Simulation summary

Task: estimate the HSE06 result for cubic InNaRb<sub>2</sub>F<sub>6</sub> [Fm-3m].
Answer: formation energy -2.86 eV/atom